Simulation summary

GaCl2(H2O)–PH2 + H2O (aqueous Ga–P cleavage, GaP cluster model), hydrolysis pathway, in pure water, 3 extra water molecules treated explicitly; ωB97M-V/C-PCM//B3LYP-D4 (remark: this method missed its lab check; the metal has fewer neighbors than in many solids, so may react far more easily than its film; the metal may hold too few waters; ωB97M-V's barriers on metals are below measured ones); Gibbs energy barrier at 25 °C (largest rise from the reactants or any minimum reached first) 61.8 kJ/mol; log10 of the Eyring rate per bond in s⁻¹ (25 °C, in pure water) 2.0
aqueous cleavage of the Si-Si bond of SiF-Si at a corner of a ten-atom cage cut from silicon and capped with H, as on a (111) face (a cluster model of silicon) by water, pure water, 3 explicit water molecules added, associative alternative to the lowest pathway identified; LC-ωPBE-D3(BJ)/SMD//B3LYP-D4 (remark: this method missed its lab check; rough, as a constrained structure stands in for a saddle); Gibbs energy barrier at 25 °C (largest rise from the reactants or any minimum reached first) 130.5 kJ/mol
oxidation by aqueous H2O2 of the Si-Si bond at a (100)-like SiHF-Si edge site of the H-terminated Si10 cage model of silicon, multistep oxidation in 1 M etchant with 3 extra explicit solvent waters; r2SCAN-D4/SMD//B3LYP-D4 (remark: this method missed its lab check); Gibbs energy barrier at 25 °C (largest rise from the reactants or any minimum reached first) 41.4 kJ/mol; log10 of the Eyring rate per bond in s⁻¹ (25 °C, 1 mol/L of etchant) 5.5
the aqueous cleavage of the B-N bond of B(OH)2-NHSiH3 (a cluster model of SiBN) by water (helped by H3PO4), 3 further explicit waters, etchant at 1 mol/L, an alternative to the lowest path found, associative path; LC-ωPBE-D3(BJ)/SMD//B3LYP-D4 (remark: this method missed its lab check); Gibbs energy barrier at 25 °C (largest rise from the reactants or any minimum reached first) 61.7 kJ/mol
breaking in water of the indium–oxygen bond of In(OH)2(H2O)-OIn(OH)2(H2O), a cluster mimicking In2O3, by NH2OH binding through its own oxygen, 3 additional explicit water molecules, 1 M etchant, alternative to the lowest pathway found, incoming group binds to the metal first; LC-ωPBE-D3(BJ)/SMD//B3LYP-D4 (remark: this method missed its lab check; the metal has fewer neighbors than in many solids, so may react far more easily than its film; the metal may hold too few waters; ωB97M-V's barriers on metals are below measured ones; forms with a further bridge, which can be much lower, were left out); Gibbs energy barrier at 25 °C (largest rise from the reactants or any minimum reached first) 51.8 kJ/mol
the aqueous cleavage of the Si-O bond of Si(OH)-O at a corner of the cage Si4O6, whose other corners bear H (a cluster model of SiO2) by OH⁻, 3 further explicit waters, etchant at 1 mol/L, an alternative to the lowest path found, associative path; LC-ωPBE-D3(BJ)/SMD//B3LYP-D4 (remark: this method missed its lab check); Gibbs energy barrier at 25 °C (largest rise from the reactants or any minimum reached first) 67.1 kJ/mol
the aqueous oxidation of the Si-Si bond of Si(SiH3)2(OH)-SiH3 (a cluster model of silicon) by HO2⁻, no further explicit waters, etchant at 1 mol/L, an alternative to the lowest path found, multistep oxidation; ωB97M-V/SMD//B3LYP-D4 (remark: this method missed its lab check; rough, as a constrained structure stands in for a saddle; with so few waters the separated reactants lie too high, so the etchant seems too reactive); Gibbs energy barrier at 25 °C (largest rise from the reactants or any minimum reached first) 42.5 kJ/mol
the aqueous cleavage of the Ge-Ge bond of Ge(SiH3)2(OH)-GeH3 (a cluster model of SiGe) by F⁻, 3 further explicit waters, etchant at 1 mol/L, direct path with no adduct; LC-ωPBE-D3(BJ)/SMD//B3LYP-D4 (remark: this method missed its lab check; ωB97M-V's barriers for Ge and SiGe are far above those from measured etch rates); Gibbs energy barrier at 25 °C (largest rise from the reactants or any minimum reached first) 145.5 kJ/mol; log10 of the Eyring rate per bond in s⁻¹ (25 °C, 1 mol/L of etchant) -12.7
aqueous cleavage of the Si-Si bond of SiH2-SiH2 in the ring SiH2(SiH2)5 (a cluster model of amorphous silicon) by water, +3 explicit H2O, pure H2O, associative; r2SCAN-D4/SMD//B3LYP-D4 (remark: this method missed its lab check); Gibbs energy barrier at 25 °C (largest rise from the reactants or any minimum reached first) 120.4 kJ/mol; log10 of the Eyring rate per bond in s⁻¹ (25 °C, in pure water) -8.3
aqueous reaction Si(OH)3-NHSiH3 + HF + H3PO4 (Si–N cleavage, silicon nitride cluster model), microsolvated by 3 additional H2O, c(preassociated etchant) = 1 mol/L, associative path; ωB97M-V/SMD//B3LYP-D4 (remark: this method missed its lab check; ωB97M-V's Si-N barriers are far below those from measured etch rates); Gibbs energy barrier at 25 °C (largest rise from the reactants or any minimum reached first) 42.1 kJ/mol; log10 of the Eyring rate per bond in s⁻¹ (25 °C, 1 mol/L of preassociated etchant) 5.4
aqueous cleavage of the Ge-O bond of GeH2(GeH3)-OH (a cluster model of germanium) by F⁻, associative attack at 1 molar etchant, with 3 more water molecules included explicitly; ωB97M-V/C-PCM//B3LYP-D4 (remark: this method missed its lab check; rough, as its top isn't a saddle); Gibbs energy barrier at 25 °C (largest rise from the reactants or any minimum reached first) 83.6 kJ/mol; log10 of the Eyring rate per bond in s⁻¹ (25 °C, 1 mol/L of etchant) -1.8
hydrolysis of the Si-Si bond in SiHF2-SiH3 (a cluster model of silicon) in aqueous solution, +3 explicit H2O, pure H2O, associative; r2SCAN-D4/SMD//B3LYP-D4 (remark: this method missed its lab check); Gibbs energy barrier at 25 °C (largest rise from the reactants or any minimum reached first) 73.2 kJ/mol; log10 of the Eyring rate per bond in s⁻¹ (25 °C, in pure water) 0.0
cleavage of the Si–C bond in Si(OH)3-CH2SiH3 (model cluster for SiC or SiCO) by aqueous OH⁻, associative attack at 1 molar etchant, with 6 more water molecules included explicitly; LC-ωPBE-D3(BJ)/SMD//B3LYP-D4 (remark: this method missed its lab check; B3LYP-D4 and ωB97M-V disagree, so the saddle may be misplaced); Gibbs energy barrier at 25 °C (largest rise from the reactants or any minimum reached first) 124.5 kJ/mol; log10 of the Eyring rate per bond in s⁻¹ (25 °C, 1 mol/L of etchant) -9.0
HF-mediated Si–Ge bond scission in the SiGe model cluster SiH(GeH3)2-GeH3 in water, with 3 extra explicit water molecules and 1 M etchant, via a direct route with no adduct, other than the lowest route identified; r2SCAN-D4/SMD//B3LYP-D4 (remark: this method missed its lab check; ωB97M-V's barriers for Ge and SiGe are far above those from measured etch rates); Gibbs energy barrier at 25 °C (largest rise from the reactants or any minimum reached first) 113.7 kJ/mol
H3O⁺-promoted hydrolysis of the Si–F bond of Si(OH)2F-F in aqueous acid, 3 extra explicit H2O, [etchant] = 1 M, associative alternative to the lowest pathway found; PBE0-D3(BJ)/SMD//B3LYP-D4 (remark: this method missed its lab check; probably too high, as the hydronium must stay beside the bond); Gibbs energy barrier at 25 °C (largest rise from the reactants or any minimum reached first) 89.2 kJ/mol
oxidation of Ge(GeH3)(SiH3)(OH)-GeH3 (a cluster analogue of SiGe) at its Ge-Ge linkage by H2O2 in aqueous media, multistep oxidation in 1 M etchant with 3 extra explicit solvent waters; r2SCAN-D4/SMD//B3LYP-D4 (remark: this method missed its lab check; ωB97M-V's barriers for Ge and SiGe are far above those from measured etch rates); Gibbs energy barrier at 25 °C (largest rise from the reactants or any minimum reached first) 104.0 kJ/mol; log10 of the Eyring rate per bond in s⁻¹ (25 °C, 1 mol/L of etchant) -5.4